DFT results

AgAuCl4 [C2/c]; HSE06 with spin–orbit coupling; undoped Seebeck coefficient (third, 900 K) 310 μV/K
tetragonal AgCu₂SbS₄ [I4̄2m]; HSE06 with spin–orbit coupling; undoped Seebeck coefficient (600 K) -341 μV/K; undoped Seebeck coefficient (900 K) -180 μV/K